Compound & Functional & Remark & Formation energy (reference species: CH4(g), H2(g)) [eV] \\
\hline
cyclo[CH2CH2CHCHCH] adsorbed on Ru(10-11) & optB88-vdW//rev-vdW-DF2 & the same calculation in rev-vdW-DF2 missed its lab check & 3.39 \\